Computed values

m-HfO2(-111) fluorinated to 18.3 F per nm², top Hf atom (originally bonded to 6 F; already out on the surface, 6.3 Å from its lattice site) carrying 1 dmae (the surface has 1 F fewer; dmae = 2-dimethylaminoethoxide), reconstructed surface, 1.31 nm² cell by r2SCAN+rVV10 (remark: the surface has many rebuilt forms, and lower ones may exist; the surface is metastable, as it has a lower form) -> Bader charge of the Hf atom 2.77 e, total Bader charge of the ligands -0.48 e, outward displacement of the Hf atom -1.17 Å, length of the Hf atom's shortest bond to the surface 2.08 Å, number of the Hf atom's remaining bonds to the surface 3
luzonite-type Ga3AlAs4, Hf substitutional on Al, ordered alloy by r2SCAN -> Bader charge of the Hf atom (defect charge +1) 1.85 e, Bader charge of the Hf atom (defect charge 0) 1.66 e